Ge3C [P2/m, no. 10] by DFT-PBE → volume 18.3 Å3/atom
Pb2SeTe [R-3m, no. 166], at 2 GPa by AM05 (remark: without LO-TO splitting) → ω_max(Γ) 131 1/cm
NbTi3Si4 [Pmmm, no. 47] by PET-OMat-S (machine-learned potential) (remark: without LO-TO splitting) → ω_max(Γ) 380 1/cm
AlTaO4 [Cmmm, no. 65], +1.8% shear strain between [100] and [001] by WC → energy relative to the unstrained structure 1.205 meV/atom, σ_shear 2.073 GPa
Ti2SiGe [Pmmm, no. 47], +3% biaxial strain in the (001) plane, other dimensions held by PET-OMat-S (machine-learned potential) → energy relative to the unstrained structure 27.92 meV/atom, mean in-plane stress (negative in compression) 8.946 GPa
Sc2Ge2S5 [P-3m1, no. 164] by LDA (VWN) → hole effective mass (harmonic mean over directions) 0.631 m₀
AgCu3InBi [P-6m2, no. 187] by LAK → D(E) averaged from about 0.2 eV below to about 0.2 eV above E_F 0.304 states/eV per atom
GdPdCd4 [Cmcm, no. 63] by PBE+U → formation energy per atom -0.33 eV atom⁻¹
VSeTe [P3m1, no. 156] by SCAN → magnetic moment per atom 0.33 μ_B/atom
BaSrP4O12 [P2/m, no. 10] by DFT-PBEsol → D_calc 4.362 g/cc, mean nearest-neighbour (NN) spacing 1.812 Å, lattice constant a 4.585 Å, unit-cell parameter b 7.944 Å, unit cell dimension c 5.652 Å, β (conventional cell) 90.13 °
SnSi3C4 [P3m1, no. 156] by DFT-PBEsol → D_calc 4.454 g/cc, mean nearest-neighbour (NN) spacing 1.909 Å, lattice constant a 3.202 Å, unit cell dimension c 10.54 Å, mean distance between the tin site and the 4 closest atoms 2.091 Å
WReSe4, sheet, +2.4% biaxial strain in its plane by DFT-PBEsol → D(E) averaged from about 0.2 eV below to about 0.2 eV above E_F 0.305 states/eV per atom, energy relative to the unstrained structure 16.54 meV/atom, mean in-plane 2D stress (positive = tensile) 3.326 N/m
Ta3VSe10 [Pm, no. 6], at 5 GPa by DFT (LDA) → theoretical energy gap 0.00 eV
RbKRe4As4 [C2/m] by DFT (LDA) → volume 21.3 Å3/atom
ZrSiO4 [Cmmm, no. 65], on the lattice of TiSiO4 by DFT-PBE (remark: doubtful) → average high-frequency dielectric constant 4.506 [expt.: unstrained ZrSiO4 (phase not stated): electronic permittivity 3.8 (from refractive index squared)]
WMoO6 [P4/mmm, no. 123] by PET-OMat-S (machine-learned potential) → G_VRH 127.3 GPa, VRH-averaged elastic modulus E 316.8 GPa, elastic modulus C11 561.9 GPa, elastic modulus C12 29.41 GPa, elastic modulus C13 28.07 GPa, elastic modulus C33 561.5 GPa
Ga3As2N5 [I-4m2, no. 119] by TPSS → D(E) averaged from about 0.2 eV below to about 0.2 eV above E_F 0.322 states/eV per atom
Ca2Mn2N [P4/mmm, no. 123], +1% biaxial strain in the (001) plane, other dimensions held by CHGNet 0.3.0 (machine-learned potential) → energy relative to the unstrained structure 1.429 meV/atom, mean in-plane stress (negative in compression) 1.124 GPa
Li2CuInAs2 [R3m, no. 160], at 10 GPa by vdW-DF-cx → D(E) averaged from about 0.2 eV below to about 0.2 eV above E_F 0.027 states/eV per atom
YScAl2O6 [P21/c] by PBEsol0 → theoretical lowest direct band-gap energy E_dir 5.583 eV
zinc blende CdTe, -0.5% uniaxial strain along [111] by DFT-HSE06 → theoretical lowest direct band-gap energy E_dir 1.393 eV [expt.: unstrained CdTe (sphalerite, F-43m): band gap 1.5 eV (at Γ)]
ScIn4GaN6 [C2/m, no. 12], -0.8% biaxial strain in the (001) plane by DFT-PBEsol → electron effective mass 0.11 m₀
GeAsO3 [Fm-3m, no. 225] by AM05 → volume 11.5 Å3/atom
BiSb3Se3Te3 [R3m] by rev-vdW-DF2 (remark: doubtful: the gap is so narrow that the bands may be inverted) → hole effective mass (harmonic mean over directions) 0.278 m₀
half-Heusler TiPtSn by DFT-PBE → theoretical lowest direct band-gap energy E_dir 1.446 eV
ScGaAlN3 [Imm2, no. 44] by DFT-PBE → hole effective mass (harmonic mean over directions) 0.490 m₀, G_VRH 121.4 GPa, VRH-averaged elastic modulus E 305.4 GPa, ν_VRH 0.258, aggregate compressional wave velocity V_P 8.561 km s⁻¹
SbOBr3 [C2/m, no. 12] by rVV10 (remark: without LO-TO splitting) → ω_max(Γ) 680 1/cm
AuGaSSe, sheet by PW91 → D(E) averaged from about 0.2 eV below to about 0.2 eV above E_F 0.637 states/eV per atom
In3PAsSb [Cm, no. 8] by DFT-PBEsol (remark: doubtful) → Debye temperature Θ_D from the average sound velocity 234.6 K
t-ZrO2, +0.75% biaxial strain in the (110) plane by DFT-PBE → lattice constant a 3.631 Å, unit cell dimension c 5.320 Å, D_calc 5.835 g/cc, mean nearest-neighbour (NN) spacing 2.079 Å, minimum first-shell distance around O 2.079 Å, maximum distance from O to its first-shell neighbors 2.079 Å [expt.: unstrained ZrO2 (tetragonal, P42/nmc): a = 5.11 Å (face-centred fluorite-type cell), density 6.1 g/cm³ (theoretical density)]
MnFeNi6 [P4/mmm] by SevenNet-0 (machine-learned potential) → volume 11.1 Å3/atom
PbO, sheet, +3% biaxial strain in its plane by DFT-PBEsol → theoretical energy gap 2.26 eV